Formula & Symmetry & Functional & Remark & Result \\
\hline
LiV2O5 & Pnma & DFT-HSE06 & doubtful & calculated widest band gap in the vicinity of the Fermi level 2.646 eV \\
tetragonal YTi2S4I & No. 123 & DFT-PBEsol & - & lowest q = 0 optical phonon frequency ν_opt (minus sign if imaginary) 40.59 cm^-1 \\